Calculated properties

Calculations on γ-Nb₄N₃ in I4/mmm, No. 139 with DFT-PBE yield a net magnetic moment μ of 0.00 μB per atom.